When Cs3SrCa2Bi3 in Pmmn is calculated with r2SCAN+rVV10, the energy of formation is -0.9 eV per atom.
When YCo4B (P6/mmm) is measured, the saturation moment per atom is 0.442 μB (CeCo4B type, 4.2 K). We ran PBE on YCo4B in P6/mmm and found that its net moment is 0.6 μB per atom.
Experiment gives BN (phase not stated) a density of 2.25 g/cm³ (300 K) and a cohesive energy of 6.68 eV per atom (bulk 3D crystal). When hexagonal boron nitride (BN) in P6_3mc, hexagonal is calculated with r²SCAN, the density is 1.83 g/cm³ and the cohesive energy is 6.64 eV/atom.
When cubic ZrTiFe4 in F-43m, cubic is calculated with r²SCAN, the net moment is 1.2 μB per atom.